Task: estimate the rev-vdW-DF2 result for the reaction Rh(C2H4)2(acac)* → Rh(C2H4)2* + acac* on Rh(111) precovered with 23.5 B per nm² (1.57 nm² cell, acac: acetylacetonate) (remark: this method missed its lab check on clean surfaces' barriers; the layer has a lower arrangement that the search missed; the surface itself rearranges; the search may have missed a lower arrangement of the layer; DFT didn't follow the whole path).
Answer: energy of the transition state relative to the gas-phase reactant -1.72 eV and energy of the transition state less that on the clean surface, both relative to the gas 0.30 eV

Q: What does optB88-vdW//rev-vdW-DF2 give for H2O2* → OOH* + H* on Mo(110) precovered with 12.5 CO/nm² (supercell area of 1.12 nm²) (remark: the same calculation in rev-vdW-DF2 missed its lab check on clean surfaces' barriers; the barrier may be far too high, as the path may not begin at the reactant's lowest pose; any barrier to entering the layer is left out; only an estimate, as no saddle converged; a reactant or product has no intact minimum)?
A: The energy of the transition state relative to the gas-phase reactant is 0.22 eV.